Calculated properties

We ran r²SCAN+rVV10 on tetragonal WRhNi2 (I4/mmm) and found that its DOS near E_F (about ±0.2 eV) is 0.680 states/eV per atom and its ⟨v_F⟩ is 3.439 10⁵ m/s.
We ran HSE on hexagonal TiNiGe (P-62m) and found that its DOS near E_F (about ±0.2 eV) is 0.327 states/eV per atom.
When rhombohedral Ni2CuSn4 (R-3m) (with the lattice vectors of Ni2AuSn4) is calculated with GGA-PBEsol, the DOS near E_F (about ±0.2 eV) is 0.400 states/eV per atom.
When tetragonal Ni2AuZn (P4/mmm) (external pressure of 5 GPa) is calculated with MVS, the DOS near E_F (about ±0.2 eV) is 0.809 states/eV per atom, the ⟨v_F⟩ is 2.999 10⁵ m/s, the near-E_F spin polarization is -72.68 % and the maximum spin magnetic moment on a single atom is 0.339 μ_B.
We ran GGA-PBEsol on tetragonal Ba2Pt3CuSn4 (P-4m2) (uniaxial ε_[001] = +4.5%, ε_⊥ = 0) and found that its DOS near E_F (about ±0.2 eV) is 0.536 states/eV per atom, its E(ε) − E(0) is 17.40 meV/atom and its uniaxial tensile stress (negative in compression) is 4.876 GPa.
When hexagonal Co3Ni (P-6m2) (external pressure of 4 GPa) is calculated with TPSS, the DOS near E_F (about ±0.2 eV) is 0.882 states/eV per atom, the ⟨v_F⟩ is 3.230 10⁵ m/s, the near-E_F spin polarization is -68.53 % and the maximum spin magnetic moment on a single atom is 1.728 μ_B.
When Pu2Rh2In (P4/mbm) is calculated with r²SCAN, the DOS near E_F (about ±0.2 eV) is 1.230 states/eV per atom, the near-E_F spin polarization is 65.84 % and the maximum spin magnetic moment on a single atom is 4.672 μ_B.
We ran WC on orthorhombic TiRh5 (Cmmm) and found that its DOS near E_F (about ±0.2 eV) is 1.083 states/eV per atom.
When monoclinic Mo5Ni2 (C2/m) is calculated with vdW-DF-cx, the DOS near E_F (about ±0.2 eV) is 0.833 states/eV per atom.
We ran GGA-PBEsol on cubic TaW2 (Fd-3m) and found that its DOS near E_F (about ±0.2 eV) is 0.920 states/eV per atom, its shear modulus (VRH average) is 90.36 GPa, its VRH Young's modulus is 244.2 GPa, its elastic constant C11 is 365.1 GPa, its elastic constant C12 is 227.2 GPa and its elastic constant C44 is 108.3 GPa.
We ran GGA-PBEsol on orthorhombic TiNbCo5Pt (Pmm2) and found that its DOS near E_F (about ±0.2 eV) is 0.966 states/eV per atom.
We ran GGA-PBEsol on hexagonal Sr2NiAg (P63/mmc) (with the lattice vectors of Sr2NiCu) and found that its DOS near E_F (about ±0.2 eV) is 0.755 states/eV per atom, its shear modulus (VRH average) is 9.61 GPa, its VRH Young's modulus is 26.69 GPa, its elastic constant C11 is 78.12 GPa, its elastic constant C12 is 55.55 GPa and its elastic constant C13 is 20.60 GPa.
We ran r²SCAN on PtNi3Se6 (R3) and found that its DOS near E_F (about ±0.2 eV) is 0.536 states/eV per atom.
We ran DFT-LDA on rhombohedral VTe2 (R3m) (external pressure of 1 GPa) (remark: doubtful: differences from other cells or methods may come from unequal k-meshes, smearings or other settings) and found that its DOS near E_F (about ±0.2 eV) is 0.833 states/eV per atom, its near-E_F spin polarization is -20.44 % and its maximum spin magnetic moment on a single atom is 0.520 μ_B.
When rhombohedral NiMoH6 (R-3m) is calculated with vdW-DF2, the DOS near E_F (about ±0.2 eV) is 0.471 states/eV per atom.
We ran HSE12 on hexagonal BaCo2Si (P63/mmc) ((0001) biaxial strain, ε = -1.2%) and found that its DOS near E_F (about ±0.2 eV) is 0.248 states/eV per atom, its near-E_F spin polarization is -10.74 % and its maximum spin magnetic moment on a single atom is 1.969 μ_B.
When YFeGa (P4/nmm) (+2% biaxial strain in the (110) plane) is calculated with rMS-RPBEl, the DOS near E_F (about ±0.2 eV) is 0.606 states/eV per atom, the E(ε) − E(0) is 8.168 meV/atom and the half-trace of the in-plane stress tensor (compression negative) is 3.475 GPa.
When trigonal TiWAlC (P-3m1) (with the lattice vectors of TiCrAlC) is calculated with rSCAN, the DOS near E_F (about ±0.2 eV) is 0.289 states/eV per atom.
When trigonal TaMoSi2C4 (P3m1) is calculated with vdW-DF3-opt1, the DOS near E_F (about ±0.2 eV) is 0.403 states/eV per atom.
When orthorhombic LaRuC2 (Cmcm) is calculated with r²SCAN, the DOS near E_F (about ±0.2 eV) is 0.517 states/eV per atom.
When cubic NpSe (Fm-3m) is calculated with GGA-PBEsol, the DOS near E_F (about ±0.2 eV) is 3.468 states/eV per atom, the ⟨v_F⟩ is 1.042 10⁵ m/s, the near-E_F spin polarization is 82.76 %, the shear modulus (VRH average) is 43.03 GPa, the VRH Young's modulus is 111.3 GPa and the elastic constant C11 is 263.1 GPa.
We ran GGA-PBEsol on tetragonal Cr2Pt3Cu (P4/mmm) and found that its DOS near E_F (about ±0.2 eV) is 0.820 states/eV per atom, its near-E_F spin polarization is 17.20 % and its maximum spin magnetic moment on a single atom is 0.418 μ_B.
We ran mBEEF on cubic Ti2FeGa (F-43m) (with the lattice vectors of Mn2FeGa) (remark: doubtful) and found that its DOS near E_F (about ±0.2 eV) is 0.756 states/eV per atom, its ⟨v_F⟩ is 1.944 10⁵ m/s, its near-E_F spin polarization is 97.70 % and its maximum spin magnetic moment on a single atom is 1.567 μ_B.
We ran r²SCAN on cubic AgRu7 (Fm-3m) (remark: doubtful) and found that its DOS near E_F (about ±0.2 eV) is 1.207 states/eV per atom.
When tetragonal MnSn2 (I4/mcm) ((110) biaxial strain, ε = -1.2%) is calculated with optB88-vdW, the DOS near E_F (about ±0.2 eV) is 0.667 states/eV per atom, the near-E_F spin polarization is -16.49 % and the maximum spin magnetic moment on a single atom is 2.645 μ_B. As measured, unstrained MnSn2 (tetragonal, I4/mcm) has an ordered moment of 2.33 μB (for Mn, 4.2 K).
We ran r²SCAN on cubic MgSc3O (Pm-3m) and found that its DOS near E_F (about ±0.2 eV) is 0.523 states/eV per atom.
We ran GGA-PBEsol on hexagonal TiCoGe (P63mc) and found that its DOS near E_F (about ±0.2 eV) is 1.011 states/eV per atom, its shear modulus (VRH average) is 66.15 GPa, its VRH Young's modulus is 175.3 GPa, its relative energy vs. the P-62m polymorph is 36.36 meV/atom, its isotropic Poisson ratio (VRH) is 0.325 and its isotropic aggregate V_P is 5.900 km/s.
When MnRhBi3 (Cmmm) is calculated with optB86b-vdW, the DOS near E_F (about ±0.2 eV) is 0.567 states/eV per atom, the near-E_F spin polarization is -4.79 % and the maximum spin magnetic moment on a single atom is 3.945 μ_B.
We ran r²SCAN+D3(BJ) on orthorhombic NbW2Ge2Si4 (Fmm2) and found that its DOS near E_F (about ±0.2 eV) is 0.270 states/eV per atom.
When EuCu2Al3 (P6/mmm) is calculated with r²SCAN+SOC (remark: doubtful), the DOS near E_F (about ±0.2 eV) is 0.879 states/eV per atom.
We ran DFT-LDA on cubic AlMo3 (Fm-3m) and found that its DOS near E_F (about ±0.2 eV) is 0.788 states/eV per atom and its ⟨v_F⟩ is 4.585 10⁵ m/s.
When YGe2 (C2/m) is calculated with optPBE-vdW, the DOS near E_F (about ±0.2 eV) is 0.459 states/eV per atom and the ΔE relative to the AlB2-type structure is -39.01 meV/atom.